First-principles data

We ran PBEsol on Ti$_3$TaAl$_4$ in C2, monoclinic and found that its bulk modulus K is 129 GPa.

We ran LDA on CsScTe2 in R-3m and found that its electron effective mass m* is 0.46 m₀.

When Ca$_6$GeO$_8$ in Fm$\bar{3}$m, cubic is calculated with HSE06, the calculated E$_g$ is 4.34 eV.

We ran Stillinger-Weber (force field) on Zn$_4$Se$_2$STe in I$\bar{4}$2m, tetragonal and found that its modulus of rigidity (Hill average) is 33.49 GPa, its Young's modulus E in the Hill approximation is 87.61 GPa, its elastic tensor component C$_{11}$ is 109.3 GPa, its elastic tensor component C$_{12}$ is 55.90 GPa, its elastic tensor component C$_{13}$ is 60.23 GPa and its elastic tensor component C$_{33}$ is 113.6 GPa.

When K3AgCl4 in Cmmm is calculated with mTASK, the calculated direct band gap is 5.585 eV.

When ZrSnSe$_3$Te in P3m1, trigonal is calculated with rVV10 (remark: without LO-TO splitting), the highest phonon wavenumber at q = 0 (without LO–TO splitting) is 227 cm⁻¹.

We ran PBEsol on Al$_2$TeSe$_4$ in I4/m, tetragonal (+1% biaxial strain in the (001) plane) (remark: without LO-TO splitting) and found that its highest phonon wavenumber at q = 0 (without LO–TO splitting) is 404 cm⁻¹.

When L12 Ni$_3$Ge is calculated with PBEsol+SOC, the density of states within about 0.4 eV of the Fermi energy is 0.694 states/eV per atom.